Calculated properties

crystal; system; theory; remark; work function of the uncoated surface [eV]
bare Al(111); ordered monolayer of the phosphonic acid C12H24F3O3P (R-PO(OH)2 → RPO3H* + ½ H2, R = 12,12,12-trifluorododecyl), 3.63 molecules per nm², 1 per cell; rev-vdW-DF2; not checked against measurements; 4.30
bare RuAl(110); ordered monolayer of the carboxylic acid C12H24O2 (R-COOH → RCOO* + ½ H2, R = undecyl), 3.19 molecules per nm², 2 per cell; optB88-vdW on rev-vdW-DF2 geometries; "not checked against measurements; r2SCAN+rVV10's magnetism here may be an artefact; noisy by about 0.05 eV"; 4.92